Calculated properties

Formula; Symmetry; Functional; Result
trigonal TiTa₃In₂C₂; No. 156; r2SCAN; "EFG tensor eigenvalue V_zz for Ti 2.14 ×10²¹ V/m²; Ti-site field-gradient asymmetry parameter 0.00; Ti quadrupolar coupling constant C_Q (absolute value) 12.8 MHz; position of the highest-frequency peak in the titanium NQR spectrum 2.74 MHz"
Ca2PdPt4Si3; P-4m2; r2SCAN; "average Bader volume of Ca 12.7 Å³; average Bader volume of Pd 17.9 Å³; average Bader volume of Pt 23.9 Å³; average Bader volume of Si 12.6 Å³"
monoclinic Sr₂MgAg₂; No. 12; r2SCAN; "single-crystal elastic constant C11 32.0 GPa; single-crystal elastic constant C12 30.2 GPa; single-crystal elastic constant C13 22.6 GPa; single-crystal elastic constant C22 47.7 GPa; single-crystal elastic constant C23 23.5 GPa; single-crystal elastic constant C33 49.7 GPa"
orthorhombic YIr; No. 62; r2SCAN; mean imaginary part of the interband dielectric function from 800 to 2500 nm 41
cubic YMgPtZn; No. 216; r2SCAN; mean atomic volume 19 Å³ per atom
monoclinic Na₂AgNiO₄; No. 10; r2SCAN+U; net magnetization 0.13 T
Ba2MgZn3Al4; P-4m2; r2SCAN; "CIE 1976 lightness 80; a* value 2; CIELAB b* (+ yellow, − blue) 2; CIE 1976 a,b chroma 3"
KSrInBr6; P-31c; r2SCAN+rVV10; "energy above hull (E_hull) 39 meV/atom; cohesive energy E_c 3.27 eV per atom; density 3.73 g/cc"